At the r2SCAN level, Mn2TaC2 (R-3m) shows a density of 9.65 g/cm³, a cohesive energy per atom of 6.17 eV/atom and a density of states at the Fermi energy of 0.267 per eV per atom. At the r²SCAN+rVV10 level, Ru3S5F2 (R-3) shows a density of 5.83 g/cm³, a ΔE vs. competing phases of 98 meV atom⁻¹ and a cohesive energy per atom of 4.67 eV/atom. At the r2SCAN level, BaB3C2N (C2) shows a density of 3.69 g/cm³, a ΔE vs. competing phases of -6 meV atom⁻¹ and a cohesive energy per atom of 6.46 eV/atom. At the r2SCAN level, MoSc2O6 (P2_1/c) shows a density of 4.63 g/cm³, a ΔE vs. competing phases of 22 meV atom⁻¹ and a cohesive energy per atom of 6.50 eV/atom. At the r²SCAN+U level, WCu3La4O12 (P6_3/mmc) shows a density of 6.20 g/cm³ and a ΔE vs. competing phases of 28 meV atom⁻¹. At the r2SCAN level, CsCl-type RbBr (Pm-3m) (NSP calculation) shows a density of 3.90 g/cm³ and a cohesive energy per atom of 3.01 eV/atom. Experiment gives RbBr (Fm-3m) a density of 3.349 g/cm³ (single crystal, 300 K). Experiment gives RbBr (NaCl structure, Fm-3m) a cohesive energy of 3.12 eV per atom. According to r²SCAN+rVV10, SnFeAs (P-3m1) has a density of 7.11 g/cm³, a ΔE vs. competing phases of 41 meV atom⁻¹, a cohesive energy per atom of 3.87 eV/atom and a density of states at the Fermi energy of 0.43 per eV per atom. According to r2SCAN, InAl(BO3)2 (C2) has a density of 4.52 g/cm³, a ΔE vs. competing phases of 66 meV atom⁻¹ and a cohesive energy per atom of 6.11 eV/atom.